Calculated properties

Compound; Symmetry; Functional; Remark; Heat of formation [eV/atom]
tetragonal intermetallic BaZn2Bi2; I4/mmm; revTPSS; doubtful: it includes the strain energy of another functional's geometry; -0.40